Calculated properties

excess Sc atom in non-crystalline Al₂O₃, in charge state +3, E_F = (E_VBM + E_CBM)/2, averaged over the most favourable site per cell | HSE06 on r2SCAN geometries (remark: not checked against measurements; a learned potential made the glass) | solution energy relative to an isolated Sc atom: -7.83 eV
zinc blende GaN with Mg on 4.17% of the cation sites and Hf on 4.17% of the cation sites, stress-free, one quasi-random Ga44Mg2Hf2N48 cell | PBEsol (remark: not checked against measurements) | cell parameter a: 4.525 Å
amorphous HfO2 with 6.7 OH per nm², reaction O-H* + HfCp(NMe2)3 → O-Hf(C5H5)(NMe2)2* + HNMe2 (HfCp(NMe2)3 = (cyclopentadienyl)tris(dimethylamido)hafnium) at a full inhibitor layer of butyl(dimethylamino)dimethylsilane (bound by SiMe2(nBu)(NMe2) + H* → SiC6H15* + C2H7N; 2.5 per nm²), 1.19 nm² cell, gas at 10 Pa | transition-state theory on HSE06-D3(BJ)//r2SCAN+rVV10 (remark: not checked against measurements; from a constrained structure, not a true saddle; one patch of a glass that a learned potential made; the final products' energy is unknown; with estimated vibrations) | log10 of the net rate per site in s⁻¹ at 150 °C, ignoring competing reactions: -76.1 | log10 of the net rate per site in s⁻¹ at 250 °C, ignoring competing reactions: -62.9 | log10 of the net rate per site in s⁻¹ at 350 °C, ignoring competing reactions: -54.0
InGaZnO₄ in P2/m, no. 10, interstitial gallium (Gaᵢ), Ga and Zn ordered in rows, charge +2, spin 1/2, about Cs symmetry, nucleus: O with 1 Ga at 1.91 Å, 1 Zn at 2.08 Å and 2 In at 2.22 Å, 2.96 Å from the atom with the most spin, mean of 2 alike | HSE06 (remark: this charge is never the stable one) | atomic p spin population ρ_p (PAW sphere): 0.060 electrons
clean W(110) surface, one impact of a neutral 15 eV Ar atom, θ_i = 0° from the normal, aim point 0.1 Å off the topmost W, impact parameter b = 0.10 Å (top W) and 1.48 Å (W, 2.1 Å deep), T_slab = 0 K, at peak projectile force F_max | r2SCAN molecular dynamics (remark: one trajectory, not a mean) | projectile force F_proj: 48.8 eV/Å | instantaneous distance of the projectile from the nearest tungsten atom: 1.65 Å | depth z of the projectile (z = 0 at the topmost host atom, z > 0 below): -1.60 Å | E_k(projectile): 0.41 eV
gas-phase reaction SiI(CH3)3 → Si(CH3)3 + I | CCSD(T)//PBE0-D3(BJ) (remark: not checked against measurements) | enthalpy change for the reaction at 298 K: 339.8 kJ mol⁻¹
the gas-phase dissociation BMeCl2⁻ → BCl2⁻ + CH3 | ωB97M-V//ωB97X-D3(BJ) (remark: not checked against measurements; the ion is at best metastable) | dissociation energy at 0 K: 3.14 eV
bare rutile SnO2(110), ordered monolayer of the thiol C4H10S (R-SH → RS* + H*, R = butyl, H* on a surface anion), 3.11 molecules per nm², 2 per cell | BEEF-vdW on rev-vdW-DF2 geometries (remark: not checked against measurements; sensitive to the slab's thickness) | ΔE_rxn per molecule (vs uncoated surface + gas, negative if favourable): -1.67 eV
4H-SiC, carbon–chlorine defect pair (CSi–ClC), 4H polytype, charge +3, Cs symmetry, local vibrational mode: the highest of 4 | r2SCAN (remark: may lie within the host's longitudinal optical band) | fractional contribution of the defect's carbon atom to the kinetic energy of the mode: 0.51 | modal kinetic energy fraction (one C at 1.52 Å from the defect C): 0.14 | modal kinetic energy fraction (one C at 1.53 Å from the defect C): 0.12 | modal kinetic energy fraction (one C at 1.54 Å from the defect C): 0.06 | tilt of the defect C atom's oscillation direction away from the c-axis: 86 °
a free-standing (001) film of 2 cation layers cut from polar orthorhombic (Pca21) ZrO2, polar axis c, with 1 × (OH⁻ added on the positive face and H⁺ added on the negative face) per 27 Å² cell | r2SCAN+rVV10 (remark: not checked against measurements; it may have no barrier to the lower form; sensitive to the arrangement of H; only metastable; the k-mesh can miss a band edge) | ionisation energy E_I on the P+ side: 6.71 eV | IP on the negative side of the polarization: 6.42 eV | electron affinity (positive polarization face): 2.77 eV | electron affinity (negative polarization face): 2.48 eV | computed band gap (counting any surface states): 3.94 eV
clean p(2×2)-reconstructed Si(100) surface with asymmetric dimers, SiH4 adsorbed, A = 1.18 nm² per cell | transition-state theory on rev-vdW-DF2//r2SCAN+rVV10 (remark: this method missed its lab check on desorption) | activation energy of non-dissociative desorption at 250 °C (Arrhenius): 0.29 eV | log10 k_des (k_des in s⁻¹) for desorption of the intact molecule at 150 °C: 11.3 | log10 k_des (k_des in s⁻¹) for desorption of the intact molecule at 250 °C: 12.0 | log10 k_des (k_des in s⁻¹) for desorption of the intact molecule at 350 °C: 12.4 | log10 k_des (k_des in s⁻¹) for desorption of the intact molecule at 450 °C: 12.7
amorphous SiO₂ surface with an OH density of 4.1 nm⁻², HfCl4 adsorbed on a full inhibitor layer of acetic acid (bound by AcOH + OH* → C2H3O2* + H2O; 3.4 per nm²), less one molecule per cell,, 10 Pa gas pressure, 1.45 nm² cell | transition-state theory on r2SCAN+rVV10 (remark: not checked against measurements; one patch of a glass that a learned potential made; the slab has a lower form; with estimated vibrations) | log10 θ_eq of the intact molecule at 250 °C, neglecting reactions: -1.4
gas-phase reaction Al(CH3)Cl2 → AlCl + CH3Cl | PBE0-D3(BJ) (remark: the same calculation in ωB97M-V missed its lab check on main-group barriers) | ΔH‡(298 K), single step: 417.5 kJ mol⁻¹ | ΔS‡ at 298 K and 1 bar for one step: 16 J/(mol K)
an isolated pair of neutral Pd and Os atoms, lowest electronic state found, relative to the separate atoms | scalar-relativistic r2SCAN (remark: not checked against measurements; lacks spin-orbit coupling, which matters here) | interaction energy at a separation of 1.8 Å: 2.236 eV | interaction energy at a separation of 2 Å: -1.470 eV | interaction energy at a separation of 2.2 Å: -2.662 eV
Sn-doped polar orthorhombic ZrO₂ (Pca2₁) with Sn on 3.12% of cation sites, σ = 0, one Zr₃₁SnO₆₄ SQS supercell, coherent polarization reversal with polar/spacer layer exchange | HSE06 on r2SCAN+rVV10 geometries (remark: the band's highest image may be no saddle; another path to the same state is lower) | computed band gap (at the transition state): 5.82 eV
amorphous In-Ga-Zn oxide (In:Ga:Zn = 5:1:6), O atom (bonded to 2 In, 1 Ga and 1 Zn at 1.88 to 2.31 Å), defect-free, quenched sample 4 | HSE06 on r2SCAN geometries (remark: such values missed their lab check; a learned potential made the glass) | ¹⁷O quadrupolar coupling constant C_Q: -2.51 MHz
BaPd₂P₄ in I4/mmm, no. 139, r²SCAN geometry | PBEsol + Boltzmann transport with a constant relaxation time (remark: the same calculation in r2SCAN missed its lab check on Hall coefficients for a constant mean free path) | low-field Hall coefficient R_0 for H ∥ a at T = 295 K: 1.31 ×10⁻¹⁰ m³/C | normal Hall coefficient at 295 K in a weak magnetic field parallel to c (negative for n-type conduction): 10.6 ×10⁻¹⁰ m³/C | directional mean of the ordinary Hall coefficient for ω_cτ ≪ 1 at 295 K (R_H < 0 for electrons): 4.42 ×10⁻¹⁰ m³/C
SrCu in P6₃/mmc, no. 194, r²SCAN geometry | r2SCAN + Boltzmann transport with a constant mean free path (remark: this method missed its lab check; without dispersion, so weakly bound layers or chains may lie too far apart; the bands' parts of the mean Hall coefficient nearly cancel, so unequal scattering could change even its sign) | low-field Hall coefficient R_0 for H ∥ a at T = 295 K: -4.51 ×10⁻¹⁰ m³/C | normal Hall coefficient at 295 K in a weak magnetic field parallel to c (negative for n-type conduction): 3.52 ×10⁻¹⁰ m³/C | directional mean of the ordinary Hall coefficient for ω_cτ ≪ 1 at 295 K (R_H < 0 for electrons): -1.83 ×10⁻¹⁰ m³/C
AlN(0001) surface with 3/4 of the topmost Al atoms terminated by NH₂ and the remaining 1/4 by NH₃, surface N atom (bonded to 2 H and Al; accepting 3 H bonds from N, donating 2 H bonds to N; level with the surface's top heavy atom; one of 9 alike) | r2SCAN ΔSCF on r2SCAN+rVV10 geometries (remark: its lab check passed, but had no case like this; the slab has an unscreened polarization field; the slab's own field lowers the top's lines by roughly 0.55 eV against the substrate's) | N 1s binding energy shift relative to the substrate peak: 0.80 eV | N 1s BE shift from the substrate line (initial-state part only): -0.11 eV
tetragonal (P42/nmc) phase of Hf₀.₅Zr₀.₅O₂ doped with Sm on 6.25% of cation sites, with 1.56% of the O sites vacant for charge compensation, unstressed, disorder represented by a single Hf₁₅Zr₁₅Sm₂O₆₃ quasirandom cell | r2SCAN+rVV10 (remark: not checked against measurements; the tetragonal cell is distorted, and is tetragonal only on average) | shortest edge length of the pseudo-cubic unit cell: 5.106 Å | length of the middle pseudocubic axis: 5.106 Å | long-axis lattice parameter of the pseudocubic cell: 5.180 Å
O-site vacancy in the amorphous phase of In₂O₃, independent structural model 4 with 180 atoms | DD-PBE0 + transition-state theory with r2SCAN prefactors (remark: a learned potential made the glass; not checked against measurements; the highest saddle's energy is only estimated) | log10 of the defect diffusion coefficient in cm²/s for charge state +2 at 100 °C: -16.4 | log10 of the defect diffusion coefficient in cm²/s for charge state +2 at 200 °C: -13.2 | log10 of the defect diffusion coefficient in cm²/s for charge state +2 at 300 °C: -11.1 | log10 of the defect diffusion coefficient in cm²/s for charge state +2 at 400 °C: -9.6
the reaction PF* → F* + P* on Co(0001) | r2SCAN+rVV10//rev-vdW-DF2 (remark: not checked against measurements) | reaction energy relative to isolated adsorbed species, without coadsorbate interactions: -0.49 eV
charge-compensated Al/Y co-doped polar orthorhombic ZrO₂ (Pca2_1) with Al on 6.25% and Y on 6.25% of cation sites and vacancies on 3.12% of O sites, 0 GPa, Zr₂₈Al₂Y₂O₆₂ quasirandom supercell, single configuration, single domain, 1-axis on the long axis, 3-axis on the polarization vector as defined from cubic fluorite | PBEsol (remark: not checked against measurements; a more distorted form of the stress-free polar phase is lower) | stiffness tensor element c44: 69 GPa | stiffness tensor element c55: 52 GPa | stiffness tensor element c66: 94 GPa
L12 NbZn3 in Pm-3m, r2SCAN structure | HSE06 | G/A (ballistic) across (001): 0.492 ×10¹⁵ S/m² | G/A (ballistic) across (110): 0.505 ×10¹⁵ S/m² | G/A (ballistic) across (111): 0.481 ×10¹⁵ S/m²
gaseous NiCpH, name: (cyclopentadienyl)hydridonickel | binary-encounter-Bethe (BEB) theory on Hartree-Fock orbitals with an ωB97M-V threshold (remark: not checked against measurements; its ionization threshold is unsure; Hartree-Fock's electronic state may differ from DFT's) | total electron-impact ionization cross section Q_ion(70 eV): 13.3 Å² | total electron-impact ionization cross section Q_ion(100 eV): 13.1 Å² | total electron-impact ionization cross section Q_ion(200 eV): 10.8 Å² | total electron-impact ionization cross section Q_ion(500 eV): 6.69 Å² | total electron-impact ionization cross section Q_ion(1000 eV): 4.17 Å²
clean NiSi(010) with adsorbed SiF₂, face indexed in Pnma with b the shortest axis, coverage 0.89 per nm², reacted: split into SiF (on Ni and Si) and F (on Si), 1 Si-F bond opened | rev-vdW-DF2 (remark: not checked against measurements; the thin slab distorts; the surface is metastable, as it has a lower form; other products may be lower) | adsorption energy of the reacted state relative to the gas-phase molecule (negative if exothermic): -2.66 eV
a-In–Ga–Zn–O with cation ratio In:Ga:Zn = 3:1:2, O atom (bonded to 3 In at 2.08 to 2.18 Å), defect-free quenched configuration #2 | HSE06 on r2SCAN geometries (remark: such values missed their lab check; a learned potential made the glass) | ¹⁷O quadrupolar coupling constant C_Q: 5.33 MHz
gas-phase dissociative electron attachment e⁻ + MoO2Et → Mo(O)Et + O⁻ | r2SCAN-D4//ωB97X-D3(BJ) (remark: not checked against measurements) | thermochemical threshold E_th(0 K): 5.50 eV
free pair of neutral ruthenium and thallium atoms, energetically lowest electronic state obtained | scalar-relativistic r2SCAN | energy of the next electron configuration found above the lowest at 2 Å separation: 0.25 eV | energy of the next electron configuration found above the lowest at 2.2 Å separation: 0.37 eV | energy of the next electron configuration found above the lowest at 2.4 Å separation: 0.01 eV
oxygen vacancy (V_O) close to the interface between amorphous Al₂O₃ and amorphous In₃GaZn₂O₈, 0.4 Å into the amorphous Al2O3 from interface 2, total charge +2, reaction: H in the O vacancy + H on a nearby anion → the vacancy + H2 | r2SCAN + transition-state theory with a kT/h prefactor (remark: one path at one site in one model; not checked against measurements) | log10 of the ZPE-corrected forward rate constant in s⁻¹ at 125 °C: 4.9 | log10 of the ZPE-corrected forward rate constant in s⁻¹ at 400 °C: 8.4 | common logarithm of the zero-point-corrected back-reaction rate in s⁻¹ at 125 °C: 9.7 | common logarithm of the zero-point-corrected back-reaction rate in s⁻¹ at 400 °C: 11.2
Mg at the Σ5 (310)[001] symmetric tilt grain boundary in fcc Al, one solute atom per 1.01 nm² | RPBE (remark: only its sign in r2SCAN was checked against measurements) | Rice-Wang embrittlement energy per solute atom, signed negative for embrittlers and positive for cohesion enhancers, solute not redistributed after cleavage: 0.19 eV
WC in P6̄m2, no. 187, vacancy-mediated migration of manganese, substitutional on the W site, paired with V_W | optB86b-vdW on r2SCAN geometries | transition-state manganese magnetic moment: 0.9 μB